With DFT-r2SCAN, we obtain for an O atom (bonded to 1 In and 2 Ga; 2.49 Å from the defect) at an O vacancy holding one H (charge -1; as H on metal; the missing O was bonded to 2 In and 1 Ga; nearest metals In at 1.6 Å, Ga at 2.4 Å, In at 2.4 Å, Ga at 2.8 Å and Zn at 3.1 Å) in In-Ga-Zn oxide (amorphous, 2:3:1 metal atomic ratio) (remark: such values missed their lab check; a learned potential made the glass; metals trap two of the electrons, and in HSE06 such forms are almost never as stable as charge +1) a NQCC C_Q for ¹⁷O of 4.89 MHz and an asymmetry parameter η of the electric field gradient tensor of 0.73. With rev-vdW-DF2, we obtain for a bilayer of GaSe-type GaInTe2 (Te-Ga-In-Te from the bottom) on GaSe-type GaInTe2 (Te-In-Ga-Te from the bottom) in AbbA BccB stacking (sites lettered from the bottom, anions in capitals) (remark: not checked against measurements) a valence-band maximum (VBM) vs. vacuum above the slab of -5.229 eV and a CBM energy referenced to the top-surface vacuum level of -4.464 eV. Calculations on the surface step COOH* → CO* + OH* on aluminum/copper-terminated θ-CuAl2(101) with rev-vdW-DF2 (remark: this method missed its lab check; the saddle is mainly another motion than the bond's breaking) yield an E_TS − E_IS, with the adsorbed reactant as initial state of 0.69 eV. Calculations on an ordered monolayer of C6H6O (R-OH → RO* + H*, R = phenyl, H* on a surface anion) on bare monoclinic ZrO2(-111) (4.51 molecules per nm², 2 per cell) with BEEF-vdW on rev-vdW-DF2 geometries (remark: not checked against measurements) yield an average reaction energy per adsorbate (uncoated surface and gas as reference, negative = favourable) of -1.11 eV.